Computed values

Crystal  Symmetry  Method  Result
LaRh3Al2  P6/mmm  r²SCAN  average volume per atom 17.4 Å^3/atom
cesium sulfide (Cs$_{5}$S$_{3}$)  I4/m  r2SCAN+rVV10  theoretical band gap 1.61 eV
barium gold silicide (BaAuSi$_{3}$)  I4mm  r²SCAN  minimum gold–silicon bond distance d$_{min}$ 2.54 angstrom; NN Si–Si separation 2.57 angstrom; minimum barium–silicon bond distance d$_{min}$ 3.34 angstrom
barium lutetium tungsten oxide (Ba$_{6}$Lu$_{2}$W$_{3}$O$_{18}$)  R$\bar{3}$m  r2SCAN shifted to the HSE06 gap  ordinary refractive index at 589 nm 2.16; refractive index n in the crystallographic c direction at λ = 589 nm 2.12
FeCo3  Immm  r²SCAN  minimum iron–cobalt bond distance d$_{min}$ 2.42 angstrom; NN Co–Co separation 2.43 angstrom
yttrium titanium phosphide (Y$_{5}$TiP$_{6}$)  C2/m  r²SCAN  ħω_p (intraband, unscreened) 2.94 eV; minimum unscreened ħω_p over polarizations 2.78 eV; lowest bulk plasmon energy 16.84 eV; opaque-surface solar absorptance α$_{sol}$ 61 %; light transmittance τ$_{v}$ of a 10 nm layer 35 %; hyperbolic window width 0.00 eV
CdBeO2  Pna21  r²SCAN  electron effective mass along the b axis 0.31 m0; electron effective mass along c 0.35 m0; m$_{e}$* along a 0.38 m0
Mg$_{3}$Cs$_{2}$SiAs$_{4}$  C222  r2SCAN+rVV10  minimum silicon–arsenic bond distance d$_{min}$ 2.44 angstrom; minimum magnesium–arsenic bond distance d$_{min}$ 2.61 angstrom; minimum cesium–arsenic bond distance d$_{min}$ 3.71 angstrom
NASICON NaTi$_{2}$P$_{3}$O$_{12}$  -  r²SCAN  EFG V$_{zz}$ (Na) -1.07 ×10²¹ V/m²; η$_{Q}$(Na) 0.00; modulus of the sodium nuclear quadrupole coupling e²Qq/h 2.69 MHz; max. NQR freq. (Na) 1.35 MHz; EFG V$_{zz}$ (Ti) -0.006 ×10²¹ V/m²; η$_{Q}$(Ti) 0.00
FeAsP  Pmn2$_{1}$  r²SCAN  E$_{hull}$ 31 meV per atom; E$_{coh}$ per atom 3.91 eV per atom; mass density 6.50 g/cm³
Ca2ZrO4  Pbam  HSE06  theoretical direct band gap 5.47 eV; theoretical fundamental gap including spin–orbit effects 5.47 eV
barium thorium uranium sulfide (Ba$_{2}$ThUS$_{6}$)  P2$_{1}$/c  r2SCAN+rVV10  EFG V$_{zz}$ (Ba) -5.00 ×10²¹ V/m²; η$_{Q}$(Ba) 0.15; modulus of the barium nuclear quadrupole coupling e²Qq/h 28.5 MHz; max. NQR freq. (Ba) 14.3 MHz; EFG V$_{zz}$ (Th) -4.32 ×10²¹ V/m²; η$_{Q}$(Th) 0.90
intermetallic Y$_{2}$HfPt$_{4}$Ga$_{3}$  P$\bar{4}$m2  r²SCAN  theoretical band gap 0.00 eV
Sr2Ir3  Cmce  r²SCAN  theoretical band gap 0.00 eV
magnesium cadmium zinc oxide (Mg$_{14}$CdZnO$_{16}$)  P4/mmm  r2SCAN shifted to the HSE06 gap  refractive index extrapolated to infinite wavelength 1.74; electronic contribution to the dielectric constant 3.03; RI at 589 nm 1.76; birefringence in the long-wavelength limit 0.009; birefringence value (Δn) at λ = 589 nm 0.010; ν$_{d}$ 56
cadmium manganese indium selenide (CdMnIn$_{4}$Se$_{8}$)  P$\bar{4}$  HSE06  theoretical band gap 1.96 eV